Computed values

According to DFT-r2SCAN, In2Ag12AlGa (I4/mmm) has a ρ_calc of 9.547 g/cm^3, a mean nearest-neighbour distance of 2.881 Å, an a-axis length of 8.312 Å, a lattice parameter c of 8.160 Å, a mean bond length at the Al site for 12-fold coordination of 2.886 Å and a mean bond length at the Ga site for 12-fold coordination of 2.903 Å.
According to DFT-PBEsol, the neutral Cu self-interstitial (Cu_i) in Rb2CuF5 (P4/mmm) (32-atom supercell) has a total spin moment per cell of 0.976 μB and a largest local spin magnetic moment μ_spin of 0.877 μB.